Computed values

HSE06+D3(BJ) predicts that interstitial H near the interface of amorphous Al2O3 on SnO(001) (4.9 Å into the amorphous Al2O3 from interface 2, bonded to 1 O at charge +1, bonded to 2 Al at charge -1) (remark: one site in one model; one charge is only metastable; this method missed its lab check) has a +1/0 CTL relative to the SnO VBM of 1.71 eV, a trap depth below the SnO conduction band edge, +1/0 transition of -1.47 eV, a defect level (+1/0) above EV of a-Al2O3 of 5.08 eV and a trap level (+1/0) below EC of a-Al2O3 of 0.36 eV.